Simulation summary

K2BiRuO6 in Fm-3m by DFT (r2SCAN) -> density 5.493 g/cm³, mean distance to the nearest neighbour 2.144 Å, lattice constant a 8.366 Å, mean distance from the Bi site to its 6 nearest neighbours 2.296 Å
ordered Ge1.5Sn0.5C3 in R3m, #160 by r²SCAN+rVV10 -> density 5.834 g/cm³, mean distance to the nearest neighbour 1.802 Å, lattice constant a 2.916 Å, lattice constant c 47.37 Å, mean distance from the Sn site to its first shell of neighbours 2.319 Å
K2ScTlCl6 in R3, #146, R3 ordered phase, 80% dissimilar pairs by hybrid DFT (HSE06) -> density 2.791 g/cm³, mean distance to the nearest neighbour 2.695 Å, lattice constant a 7.590 Å, lattice constant c 38.66 Å
ordered In0.25Ga0.5Al0.25As in I-4, #82 by hybrid DFT (HSE06) -> density 4.993 g/cm³, mean distance to the nearest neighbour 2.481 Å, lattice constant a 5.786 Å, lattice constant c 11.54 Å, mean distance from the As site to its 4 nearest neighbours 2.505 Å